Computed values

trigonal PdCsO6I(11-20) (P312, trigonal), 7.7 Å film by HSE06 hybrid DFT → ⟨d_NN⟩ 1.972 Å, separation of the film's two opposite outermost atomic planes 8.098 Å, closest atom–atom distance 1.757 Å
monoclinic Ge7Si5 (Pm, monoclinic), neutral Ge-site vacancy (site 1 of 7), 24-atom cell, Ge-rich by MS2 (remark: doubtful: it includes the strain energy of another functional's geometry) → formation enthalpy 3.20 eV
monoclinic GaZnAg3Mg(100) (P2_1/m, monoclinic), 22.2 Å film by r2SCAN meta-GGA → density of electronic states g(E) within roughly 0.2 eV on either side of the Fermi level 0.287 states/eV per atom
monoclinic Ni6Ti5Mg (C2/m, monoclinic), Ti-site Ag (site 2 of 3), 1 in 10 by HSE06 hybrid DFT → substitution energy E_sub 0.42 eV
Zr3N2 (R3m), (11-20) surface, 4.8 Å film by HISS → calculated band gap 0.00 eV
rhombohedral NiRu5 (R32, rhombohedral) by PET-OMat-S (machine-learned potential) → V/N 13.3 Å3/atom
monoclinic HfMg2O4(100) (C2/m, monoclinic), 15.8 Å film by rev-vdW-DF2 (remark: doubtful: it includes the strain energy of another functional's geometry) → surface energy σ 0.86 J/m2
In3Ga5P7As (Pmm2) by HSE06 hybrid DFT → calculated widest gap in the density of states around E_F 1.707 eV, calculated energy gap between occupied and unoccupied states 1.707 eV
CsCl-type CaPd (Pm-3m), neutral N interstitial, 32-atom cell, Ca-rich by PET-OMat-S (machine-learned potential) → formation enthalpy -0.04 eV
Ti3AuC (Pm-3m) by r2SCAN+rVV10 → density of electronic states g(E) within roughly 0.4 eV on either side of the Fermi level 0.578 states/eV per atom
AgHg2InSe2S2 (Fmm2) by mBEEF → AgHg2InS4–AgHg2InSe4 mixing energy (I-42m endmembers as reference) 4.833 meV/atom
Ti2Ru3Ni2Al3 (P4mm), (110) surface, 6.4 Å film by DFT (PBEsol) → density of electronic states g(E) within roughly 0.2 eV on either side of the Fermi level 0.649 states/eV per atom
Mo2SSeTe2, Se-site Bi in a sheet, 1 in 6 by HSE12 (remark: doubtful) → IP 5.70 eV
orthorhombic GaAgSc(100) (Immm, orthorhombic), 4.5 Å film by HSE06 hybrid DFT (remark: doubtful: it includes the strain energy of another functional's geometry) → surface energy σ 1.23 J/m2
tetragonal Al2ZnTi3 (P4/mmm, tetragonal), Al-site Si, 1 in 18 by PET-MAD-S 1.6 (machine-learned potential) → substitution energy E_sub -0.40 eV
SrFe2NAs (Cmcm), (100) surface, 3.9 Å film by HSE06 hybrid DFT (remark: doubtful: it includes the strain energy of another functional's geometry) → surface energy σ 1.12 J/m2